* AuAl (P21/m), vacancy-mediated Al self-diffusion jump, hop of 2.94 Å from Al Wyckoff position 2e (closest atom Au, 2.59 Å away) to a symmetry-equivalent position, Δr = (-0.11, -0.5, 0.36) in reduced coordinates of the β = 92° cell: LAK + a wind-force scattering model (remark: the same calculation in r2SCAN missed its lab check) electron-wind parameter K = ρZ_wind for I ∥ jump vector, counted negative when the wind drives the atom along the electron flow -87 μΩ cm
* amorphous Al2O3 between Mo(110) electrodes with 6.2 more O per nm², O atom (bonded to 1 Al at 1.88 Å and 3 Mo at 2.06 to 2.17 Å; 1.2 Å outside the electrode's outer plane) in a stack: PBEsol ΔSCF on r2SCAN geometries (remark: atoms' shifts narrowly missed their lab check; one small model of the interface; the stack has a lower, rebuilt form; the oxide's binding energies are probably too high) oxygen 1s photoelectron binding energy E_b below the Fermi level, calibrated to one experimental reference line 531.15 eV
* Si (Fd-3m), Mg dopant on the Si lattice site at the Shockley partial with 90° between its line and Burgers vector, Burgers vector 1/6⟨112⟩, line along ⟨110⟩, glide plane (111), core structure: glide set, with the double-period reconstruction, one defect per 15.4 Å of line: dielectric-dependent r2SCAN hybrid on r2SCAN geometries (remark: the same calculation in r2SCAN missed its lab check) defect–dislocation binding energy at midgap E_F, q = 0 at the core and q = -1 in the bulk, positive for attraction 1.13 eV
* bare cobalt(0001), reaction Ru(EtCp)2 → Ru(EtCp)* + EtCp* (Ru(EtCp)2 = bis(ethylcyclopentadienyl)ruthenium) at a full inhibitor layer of 3-hexyne (bound by hexyne → C6H9* + ½ H2; 3.4 per nm²), less one molecule per cell,, at a gas pressure of 10 Pa, in a 1.47 nm² simulation cell: transition-state theory on rev-vdW-DF2//r2SCAN+rVV10 (remark: not checked against measurements; from a constrained structure, not a true saddle; the final products' energy is unknown; with estimated vibrations) base-10 logarithm of the per-site net rate in s⁻¹ at 150 °C, assuming no competing reactions -26.8, base-10 logarithm of the per-site net rate in s⁻¹ at 250 °C, assuming no competing reactions -21.9, base-10 logarithm of the per-site net rate in s⁻¹ at 350 °C, assuming no competing reactions -18.6